DFT results

- TaSe4 (space group P4/mcc): PW91 electronic density of states near the Fermi level (within about 0.4 eV) 0.270 states/eV per atom
- trigonal Ge3 Si2 Sn1 (space group P3m1, no. 156): DFT (PBE) electronic density of states near the Fermi level (within about 0.4 eV) 0.082 states/eV per atom
- trigonal C6 Si5 Sn1 (space group P31m, no. 157): r2SCAN meta-GGA computed widest DOS gap near the Fermi level E_F 2.807 eV, computed E_LUMO − E_HOMO 2.807 eV
- trigonal S2 Se2 Ta1 W1 (space group P3m1, no. 156): r2SCAN+rVV10 electronic density of states near the Fermi level (within about 0.4 eV) 0.336 states/eV per atom
- CdIn2Se4 (space group P-42m), S substituting for Se, 1 in 16: DFT (PBEsol) substitutional energy -0.1 eV
- orthorhombic Mg1 O3 Sn2 (space group Cmme, no. 67), sheet, N = 2 layers: PBE+D3(BJ) computed lowest direct bandgap 0.758 eV
- monoclinic Al1 Ga6 In4 N12 Sc1 (space group Cm, no. 8): DFT-LDA (remark: doubtful: it includes the strain energy of another functional's geometry) formation energy referenced to the Pm phases of In₂Ga₃AlN₆ and In₂Ga₃ScN₆ 1.266 meV atom⁻¹
- rhombohedral Be1 P2 Si1(11-20) surface (space group R3m, no. 160), thickness t = 10.8 Å: HSE06@PBE electron affinity (EA) 4.9 eV